DFT results

[PBEsol ΔSCF on r2SCAN+rVV10 geometries] amorphous HfO2 surface with OH at an areal density of 6.7 nm⁻², surface Hf atom (bonded to 6 O and H; 3.8 Å below the adsorbate-free surface's top heavy atom; one of 2 alike) beside intact adsorbed BH3, areal coverage of 0.84 per square nanometer (remark: its lab check passed, but had no case like this; one small patch, and a learned potential made the glass; less sure for a transition metal in a compound): Hf 4f7/2 chemical shift referenced to the substrate's own Hf 4f7/2 line = -0.01 eV
[r2SCAN+rVV10] hydroxylated (101) face of α-cristobalite SiO2 with 4.9 OH nm⁻² present as single silanols, band of the O-H stretch of hydrogen-bonded OH bonded to Si (the higher in wavenumber of 2 such; one mode per cell) at the reacting site after the step O-SiMe3* + SiH2(NEt2)2 → O-SiH2(NEt2)* + SiMe3(NEt2) (earlier: SiMe3(NMe2) binds at O-H and loses NMe2 as HNMe2), 1.6 nm² surface cell (remark: not checked against measurements; the product may have lower forms): out-of-plane IR intensity per cell = 20 km/mol